Simulation summary

formula & case & theory & remark & impurity segregation energy with respect to a substitutional lattice site in bulk TiSi$_2$ (negative if bound) [eV] \\
\hline
C54 TiSi$_2$ with Ru substituted on Ti sites at the (113) twin boundary & substituting for Ti 2.0 Å from the boundary plane, one solute atom per 0.72 nm², with a the shortest axis and c the longest & r²SCAN & not checked against measurements & 0.07 \\
C54 TiSi$_2$(001)/bcc Ta(110) coincidence interface with B at a substitutional Si site & substituting for Si 0.4 Å from the interface plane, one solute atom per 1.18 nm², matched at 6:15 surface cells, rotated by 10.7°, Ta strained by 1.6% and 0.2%, with a the shortest axis and c the longest & r²SCAN & not checked against measurements; an idealized interface, with no sites tried inside the Ta; may depend strongly on the coverage & -1.11 \\